First-principles data

Ta2MoPd (No. 123) by LDA (VWN) → density of states N(E) averaged over approximately E_F ± 0.2 eV 0.835 states/eV per atom, Fermi-surface average of v_F 4.210 10⁵ m/s
Pt2Pd2Hg (Immm) by r2SCAN → density of states N(E) averaged over approximately E_F ± 0.2 eV 1.077 states/eV per atom